{"compound": "Σ5 (210)[001] symmetric tilt grain boundary in rutile TiO2", "method": "PBEsol", "remark": "from thin grains and few k-points, so it can be tenths of an eV off; may depend on the cell's size; a lower structure may exist", "highest occupied level relative to the bulk valence band maximum [eV]": -0.10, "energy of the lowest empty state relative to the bulk conduction-band edge [eV]": 0.02}
{"compound": "Σ83 (735)[11-2] symmetric tilt grain boundary in diamond-cubic C", "method": "r²SCAN", "remark": "from thin grains and few k-points, so it can be tenths of an eV off", "highest occupied level relative to the bulk valence band maximum [eV]": -0.24, "energy of the lowest empty state relative to the bulk conduction-band edge [eV]": -0.09}
{"compound": "(212) twin grain boundary in monoclinic HfO2", "method": "r²SCAN", "remark": "from thin grains and few k-points, so it can be tenths of an eV off; the two grains' band edges are offset, which narrows the gap", "highest occupied level relative to the bulk valence band maximum [eV]": -0.05, "energy of the lowest empty state relative to the bulk conduction-band edge [eV]": 0.09}
{"compound": "Σ31 (7-32)[11-2] symmetric tilt grain boundary in diamond-cubic Si", "method": "r²SCAN", "remark": "from thin grains and few k-points, so it can be tenths of an eV off; may depend on the cell's size", "highest occupied level relative to the bulk valence band maximum [eV]": -0.14, "energy of the lowest empty state relative to the bulk conduction-band edge [eV]": 0.15}
{"compound": "Σ59 (7-13)[11-2] symmetric tilt grain boundary in rock-salt MgO", "method": "r²SCAN", "remark": "from thin grains and few k-points, so it can be tenths of an eV off; the two grains' band edges are offset, which narrows the gap", "highest occupied level relative to the bulk valence band maximum [eV]": 0.08, "energy of the lowest empty state relative to the bulk conduction-band edge [eV]": -1.53}
{"compound": "Σ7 (321)[-111] symmetric tilt grain boundary in diamond-cubic Ge", "method": "r²SCAN", "remark": "from thin grains and few k-points, so it can be tenths of an eV off", "highest occupied level relative to the bulk valence band maximum [eV]": -0.07, "energy of the lowest empty state relative to the bulk conduction-band edge [eV]": -0.04}
{"compound": "β-Ga2O3 twin boundary with twin plane (110)", "method": "r²SCAN", "remark": "from thin grains and few k-points, so it can be tenths of an eV off; a lower structure may exist", "highest occupied level relative to the bulk valence band maximum [eV]": 0.16, "energy of the lowest empty state relative to the bulk conduction-band edge [eV]": -0.03}
{"compound": "Σ3 (0001) twin boundary in corundum Al2O3", "method": "PBEsol", "remark": "from thin grains and few k-points, so it can be tenths of an eV off", "highest occupied level relative to the bulk valence band maximum [eV]": 0.15, "energy of the lowest empty state relative to the bulk conduction-band edge [eV]": -0.09}
{"compound": "the (112)[1-10] symmetric tilt grain boundary in rutile SnO2", "method": "r²SCAN", "remark": "from thin grains and few k-points, so it can be tenths of an eV off", "highest occupied level relative to the bulk valence band maximum [eV]": 0.25, "energy of the lowest empty state relative to the bulk conduction-band edge [eV]": -0.20}
{"compound": "(120) twin grain boundary in monoclinic ZrO2", "method": "PBEsol", "remark": "from thin grains and few k-points, so it can be tenths of an eV off", "highest occupied level relative to the bulk valence band maximum [eV]": 0.05, "energy of the lowest empty state relative to the bulk conduction-band edge [eV]": 0.16}